With rev-vdW-DF2, we obtain for a bilayer of GaSe-type Ga2SeTe (Te-Ga-Ga-Se from the bottom) on ZrSe2 in AbC BaaB stacking (sites lettered from the bottom, anions in capitals, strained to a common lattice) (remark: not checked against measurements; rough, as the gap is nearly or fully closed; sensitive to the choice of valence shells) an energy relative to AbC AccA stacking of 23.61 meV per unit cell and an interlayer distance between facing atomic planes of 3.309 Å.